Boltzmann equation in the hybrid HSE06 gives Sc2PdB3C3Bi (space group R3, #146) (temperature: 300) a lattice contribution to the thermal conductivity at 300 K, minimized over direction (Boltzmann equation, HSE06 hybrid functional) of 3.30 W/mK, a ratio of κ_L along the most conductive direction to that along the least conductive at 300 K (Boltzmann transport, HSE06) of 8.39, an average fractional linewidth Γ/ω at T = 300 K from the HSE06 phonon BTE of 1.02 % and a κ_C/(κ_P + κ_C) at 300 K (phonon BTE, HSE06) of 1.55 %.